Computed values

formula	space group	system	theory	remark	result
LiTaCoGa	F-43m	(110) slab, 10.3 Å film	MACE-MPA-0 (machine-learned potential)	-	surface energy 1.9 J/m²
Y₄NbN₅	I4	(110) slab, 10.6 Å film	HSE12s+SOC	doubtful: it includes the strain energy of another functional's geometry	surface energy 1.8 J/m²
TaCo5	Cmmm	Hf substituting for Ta, 1 in 6	r2SCAN meta-GGA	-	density of states within about 0.4 eV of the Fermi level 0.709 states/eV per atom; spin polarisation near the Fermi level -55.70 %; net spin moment of the cell 39.14 μB; largest spin moment on one atom 1.766 μB
RhPt₃Zn₄	P4/mmm	Pd_{Pt} defect (site 2 of 3), 8.33% Pd	OFR2	-	density of states within about 0.4 eV of the Fermi level 0.263 states/eV per atom
FrGaP	Immm	-	r2SCAN+SOC	doubtful: it includes the strain energy of another functional's geometry	formation energy -0.4 eV per atom
NiCu₃	I4/mmm	(100) slab, 3.6 Å film	DFT (PBEsol)	-	surface energy 2.1 J/m²
Pd₃Ge	I4/mcm	v_{Pd}⁰ defect (12-fold site), 32-atom cell	DFT-LDA	-	density of states within about 0.4 eV of the Fermi level 0.370 states/eV per atom
MgTiAu4	P4/mmm	-	HSE06 hybrid DFT	-	calculated band gap 0.0 eV